Simulation summary

crystal	space group	lab value	theory	elongation of the equilibrium shape	flatness of the equilibrium shape	share of the equilibrium shape on its main form of face [%]	mean surface energy of the equilibrium shape [J/m²]	formation energy of a 5 nm particle [eV per atom]	sphericity of the equilibrium shape
CsHf$_{4}$Ti$_{2}$Si$_{10}$Te$_{2}$	No. 38	-	r2SCAN+rVV10	1.06	3.67	66	0.72	-0.523	0.68
Ni4GeO6	C2/m	-	r2SCAN+U	1.26	1.01	62	1.09	-1.294	0.85
niobium metal (Nb)	-	mean surface energy = 2.1 J/m² (high temperature, printed temperature unit doubtful)	r2SCAN	1	1	54	2.30	0.322	0.96
Ti5Si3C	P63/mcm	-	r2SCAN	1	1.04	33	2.21	-0.634	0.96